- CaYbAgSi3 in Fmmm: r²SCAN mean interband ε2 from 800 to 2500 nm 18
- tetragonal La₅SbS₄ in I4/mmm, No. 139: r²SCAN+rVV10 mean interband ε2 from 800 to 2500 nm 6.8